hybrid DFT (HSE06) gives Cs1 Sc1 Te2 (R-3m, #166) a calculated direct band gap of 2.22 eV, a calculated density of 4.99 g/cm3 and an energy relative to the most stable decomposition products of -13 meV atom⁻¹.
hybrid DFT (HSE06) gives YAlTeO6 (P312) a calculated direct band gap of 5.78 eV and a calculated band gap in the presence of spin-orbit coupling of 5.50 eV.
hybrid DFT (HSE06) predicts that I1 N1 Zn2 (Pbca, #61) has a calculated direct band gap of 2.94 eV.
hybrid DFT (HSE06) gives Ca3Ta4O12F2 (R-3m) a calculated direct band gap of 5.37 eV and a calculated band gap in the presence of spin-orbit coupling of 5.01 eV.
hybrid DFT (HSE06) gives Se4 Sn2 Zr1 (Pbam, #55) a calculated direct band gap of 1.05 eV.
hybrid DFT (HSE06) gives TaNbO4 (C2/m) a calculated direct band gap of 1.14 eV.
hybrid DFT (HSE06) predicts that Cu1 S3 Tm1 Zn1 (R3m, #160) (remark: 4f levels left out) has a calculated direct band gap of 2.71 eV and a calculated band gap in the presence of spin-orbit coupling of 1.85 eV.
DFT (r2SCAN) gives Cs4Hg3Cd3Te6S2 (C2) (no spin) a calculated direct band gap of 1.73 eV.
hybrid DFT (HSE06) predicts that Mo3Si4As4Se2S6 (Cm) has a calculated direct band gap of 1.56 eV.
hybrid DFT (HSE06) predicts that La1 N4 Nb1 Zn2 (P3_121, #152) has a calculated direct band gap of 3.28 eV and a calculated band gap in the presence of spin-orbit coupling of 2.92 eV.
hybrid DFT (HSE06) predicts that Hf3 Pt3 Sb4 (I-43d, #220) has a calculated direct band gap of 1.49 eV.
hybrid DFT (HSE06) predicts that DyAlO3 (Pnma) (remark: 4f levels left out) has a calculated direct band gap of 7.45 eV.